orthorhombic Ge1 Hf2 O8 Ti1 (No. 47), In<sub>Ti</sub> center, substituted fraction x = 1/4 by AM05 → calculated widest gap near the Fermi level 1.499 eV, calculated gap between filled and empty levels 0.000 eV
rhombohedral Al3 Ga1 Mg2 O8 (No. 160) by HISS → calculated widest gap near the Fermi level 6.806 eV, calculated gap between filled and empty levels 6.806 eV
tetragonal Fr2 Ni1 O2 (No. 139) by DFT-HSE06 → calculated widest gap near the Fermi level 3.896 eV, calculated gap between filled and empty levels 3.896 eV, largest spin moment on one atom 1.410 μB
hexagonal I7 Ta3 Te1 (No. 186), Br<sub>I</sub> center (site 2 of 3), substituted fraction x = 1/28 by HSE06+D3(BJ) → calculated widest gap near the Fermi level 1.229 eV, calculated gap between filled and empty levels 1.229 eV
triclinic Li1 Mn1 O5 P1 (No. 2), Va<sub>Mn</sub><sup>0</sup> center (site 2 of 2), calculated in a cell of 32 atoms by DD-RSH-CAM (remark: doubtful) → calculated widest gap near the Fermi level 2.718 eV, calculated gap between filled and empty levels 2.718 eV, largest spin moment on one atom 2.809 μB
triclinic Cd1 Hg1 Se4 Zn2 (No. 1), Va<sub>Se</sub><sup>0</sup> center (next to 1 Hg and 3 Zn), calculated in a cell of 32 atoms by HISS → calculated widest gap near the Fermi level 1.988 eV, calculated gap between filled and empty levels 1.988 eV
monoclinic As1 In8 P6 Sb1 (No. 6), Sb<sub>In</sub><sup>0</sup> center (site 3 of 8), calculated in a cell of 32 atoms by DFT-HSE06 → calculated widest gap near the Fermi level 0.235 eV, calculated gap between filled and empty levels 0.235 eV
elpasolite K<sub>2</sub>LiAlH<sub>6</sub>, Va<sub>K</sub><sup>0</sup> center, calculated in a cell of 40 atoms by DFT-HSE06 → calculated widest gap near the Fermi level 3.485 eV, calculated gap between filled and empty levels 0.000 eV
rhombohedral O6 Pt1 Sr3 Zn1 (No. 167) by HISS → calculated widest gap near the Fermi level 5.348 eV, calculated gap between filled and empty levels 5.348 eV
tetragonal B1 In1 N2 (No. 122) by M08-SO → calculated widest gap near the Fermi level 5.843 eV, calculated gap between filled and empty levels 5.843 eV
monoclinic Br2 Cl1 Sc2 (No. 12), Li<sub>i</sub><sup>0</sup> center, calculated in a cell of 30 atoms by r²SCAN+rVV10 → calculated widest gap near the Fermi level 0.673 eV, calculated gap between filled and empty levels 0.000 eV
cubic cuprous nitride (Cu<sub>3</sub>N) (No. 221) by rMS-RPBEl → calculated widest gap near the Fermi level 0.201 eV, calculated gap between filled and empty levels 0.201 eV; vs lab value: band gap 1.75 eV
orthorhombic Al1 Cu1 Se1 Te1 (No. 24), S<sub>Se</sub> center, substituted fraction x = 1/8 by DD-r²SCANH → calculated widest gap near the Fermi level 1.981 eV, calculated gap between filled and empty levels 1.981 eV
Rb2PdO2 (Cmc21), K substituting for Rb (4-fold site), 1 in 12 by DD-RSH-CAM → calculated widest gap near the Fermi level 4.999 eV, calculated gap between filled and empty levels 4.999 eV
K2NiF4-type Ca2SiO4 (I4/mmm), Pd substituting for Ca, 10% Pd by PBEsol+SOC → calculated widest gap near the Fermi level 2.881 eV, calculated gap between filled and empty levels 0.457 eV
trigonal Ba1 Pb2 S3 (No. 164), Va<sub>Pb</sub><sup>0</sup> center, calculated in a cell of 24 atoms by optB86b-vdW → calculated widest gap near the Fermi level 1.147 eV, calculated gap between filled and empty levels 0.209 eV